Q: What does r2SCAN+rVV10 give for orthorhombic BaAsS3 (Pna2_1, orthorhombic)?
A: The average atomic basin volume of barium from Bader analysis is 26.5 Å^3, the average atomic basin volume of arsenic from Bader analysis is 16.8 Å^3 and the average atomic basin volume of sulfur from Bader analysis is 29.3 Å^3.

Task: estimate the DFT-r2SCAN result for orthorhombic YNi3Rh2 (Cmmm, orthorhombic).
Answer: average atomic basin volume of yttrium from Bader analysis 14.3 Å^3, average atomic basin volume of nickel from Bader analysis 12.4 Å^3 and average atomic basin volume of rhodium from Bader analysis 17.9 Å^3

Task: estimate the DFT-r2SCAN result for tetragonal LaMgRhGe2 (I-4m2, tetragonal).
Answer: absolute value of eQV_zz/h at the germanium nucleus 36.5 MHz and max. NQR freq. (Ge) 5.78 MHz

Task: estimate the DFT-r2SCAN result for monoclinic Rb2SnH4 (P2_1/m, monoclinic).
Answer: mh* at 26° from [10−1] 1.2 m_e, effective mass of holes in the b direction 1.6 m_e and mh* at 15° from [101] 1.7 m_e

Q: What does DFT-r2SCAN give for La2Co4Ge3Sb (P4mm)?
A: The electric field gradient Vzz at Sb is 16.0 ×10²¹ V/m², the asymmetry parameter of the electric field gradient at Sb is 0.06, the absolute value of eQV_zz/h at the antimony nucleus is 211 MHz and the max. NQR freq. (Sb) is 63.2 MHz.

Task: estimate the DFT-r2SCAN result for trigonal La2Bi4O9 (P-3c1, trigonal).
Answer: first-neighbor distance r(Bi–O) 2.21 angstrom and first-neighbor distance r(La–O) 2.40 angstrom

Q: What does r2SCAN+rVV10 give for trigonal Cs2RbSb2Br9 (P-3m1, trigonal)?
A: The first-neighbor distance r(Sb–Br) is 2.67 angstrom, the first-neighbor distance r(Rb–Br) is 3.89 angstrom and the first-neighbor distance r(Cs–Br) is 3.90 angstrom.

Task: estimate the DFT-r2SCAN result for Sc4GaSnN2 (P-6m2).
Answer: CIELAB lightness L* 77, a* value 0.00, b* coordinate in CIELAB colour space 7 and chroma C* 7

Task: estimate the DFT-r2SCAN result for Ti2CuGa3 (Fmmm).
Answer: mean atomic volume 14.8 Å^3/atom

Task: estimate the DFT-r2SCAN result for orthorhombic Zr5Ga2Sb2 (Cmce, orthorhombic).
Answer: interband ε2 averaged over 800–2500 nm 27

Task: estimate the DFT-r2SCAN result for tetragonal CaZnAl3 (I4mm, tetragonal).
Answer: mean atomic volume 19.7 Å^3/atom

Q: What does DFT-r2SCAN give for monoclinic Sc8FeCo2 (C2/m, monoclinic)?
A: The density of states at the Fermi level is 1.09 per eV per atom.

Q: What does DFT-r2SCAN give for orthorhombic LaMg5Ni2 (Immm, orthorhombic)?
A: The absolute value of eQV_zz/h at the nickel nucleus is 6.24 MHz and the max. NQR freq. (Ni) is 3.28 MHz.

Task: estimate the r2SCAN+rVV10 result for trigonal RbTlB2Cl8 (P-3, trigonal).
Answer: energy separation between the two highest valence bands 0.02 eV

Q: What does DFT-r2SCAN give for hexagonal Mg7Ga4 (P-6m2, hexagonal)?
A: The ⟨q_Bader⟩(Mg) is 1.47 e and the ⟨q_Bader⟩(Ga) is -2.58 e.

Q: What does r2SCAN+rVV10 give for monoclinic RbCeBeSe3 (P2_1/m, monoclinic)?
A: The absolute value of eQV_zz/h at the beryllium nucleus is 0.455 MHz and the max. NQR freq. (Be) is 0.230 MHz.

Q: What does DFT-r2SCAN give for orthorhombic Ti3GaN (Cmcm, orthorhombic)?
A: The C11 is 319 GPa, the C12 is 104 GPa, the C13 is 109 GPa, the C22 is 245 GPa, the C23 is 101 GPa and the C33 is 323 GPa.

Task: estimate the r2SCAN+rVV10 result for C3H5ClCu2N4S (C2/c).
Answer: K/μ 2.29, P-wave velocity VP 4.30 km/s, transverse elastic wave velocity vt 2.26 km/s, mean acoustic wave velocity 2.53 km/s, θ_Debye 330 K and minimum phonon thermal conductivity 0.94 W/(m K)

Task: estimate the r2SCAN+rVV10 result for the 119Sn Mössbauer spectrum of monoclinic Sn2AsSe4 (Cc, monoclinic).
Answer: mean IS (vs. CaSnO3 or SnO2) 3.13 mm/s

Q: What does DFT-r2SCAN give for orthorhombic Y2AuS (Cmcm, orthorhombic)?
A: The C44 is 46.2 GPa, the C55 is 65.6 GPa and the C66 is 22.3 GPa.

Q: What does DFT-r2SCAN give for hexagonal Y2TaIr3 (P6_3/mmc, hexagonal)?
A: The D(EF) with spin-orbit interaction is 0.66 per eV per atom and the cohesive energy Ec including the spin-orbit interaction is 6.72 eV/atom.

Q: What does r2SCAN+rVV10 give for Ba2HfSe3S (Immm)?
A: The formation enthalpy is -2.13 eV/atom.

Task: estimate the DFT-r2SCAN result for rhombohedral MgPd6Au8 (R-3, rhombohedral).
Answer: electric field gradient Vzz at Mg 0.56 ×10²¹ V/m², asymmetry parameter of the electric field gradient at Mg 0.00, absolute value of eQV_zz/h at the magnesium nucleus 2.68 MHz, max. NQR freq. (Mg) 0.804 MHz, electric field gradient Vzz at Pd 1.96 ×10²¹ V/m² and asymmetry parameter of the electric field gradient at Pd 0.49

Task: estimate the DFT-r2SCAN result for tetragonal Ti2CoIr (P4/mmm, tetragonal).
Answer: C11 346 GPa, C12 118 GPa, C13 146 GPa, C33 320 GPa, C44 105 GPa and C66 98.6 GPa

Q: What does DFT-r2SCAN give for Tutton salt Rb2Mg(SeO4)2·6H2O?
A: The band gap pressure coefficient is 83.2 meV/GPa, the computed change in band gap per unit volumetric strain is -2.09 eV, the computed volume deformation potential of the minimum direct band gap is -2.22 eV and the B is 25.2 GPa.

Q: What does r2SCAN+U shifted to the HSE06 gap give for trigonal K3Mo(PO4)2 (P-3m1, trigonal)?
A: The long-wavelength index of refraction is 1.72, the electronic dielectric constant is 2.96, the refractive index n (λ = 589 nm) is 1.75, the Δn(λ → ∞) is 0.007, the birefringence at 589 nm is 0.011 and the Abbe coefficient is 37.

Task: estimate the DFT-r2SCAN result for trigonal KTlF4 (P3_1, trigonal).
Answer: mean atomic volume 16.0 Å^3/atom

Q: What does DFT-r2SCAN give for MnZn6Al (P4/mmm)?
A: The absolute value of eQV_zz/h at the aluminum nucleus is 1.83 MHz and the max. NQR freq. (Al) is 0.515 MHz.

Task: estimate the DFT-r2SCAN result for cubic CaIrF6 (Fm-3m, cubic).
Answer: ⟨q_Bader⟩(Ca) 1.73 e, ⟨q_Bader⟩(Ir) 2.24 e and ⟨q_Bader⟩(F) -0.66 e

Task: estimate the DFT-r2SCAN result for tetragonal ScZrAs2 (I4_1/amd, tetragonal).
Answer: DOS-weighted average of E − EF over occupied As 4p states -3.61 eV

Task: estimate the DFT-r2SCAN result for orthorhombic Ca2MgIr2 (Immm, orthorhombic).
Answer: elastic shear modulus 33.1 GPa, elastic modulus 87.4 GPa, ν 0.32, calculated density 7.57 g/cm3, B 77.5 GPa and A^U 0.59

Task: estimate the DFT-r2SCAN result for tetragonal Au2CuAl (P4/mmm, tetragonal).
Answer: occupation n_5d per Au atom 9.7, DOS-weighted average of E − EF over occupied Au 5d states -5.44 eV, occupation n_3d per Cu atom 9.8, DOS-weighted average of E − EF over occupied Cu 3d states -2.74 eV, occupation n_3p per Al atom 2.6 and DOS-weighted average of E − EF over occupied Al 3p states -4.60 eV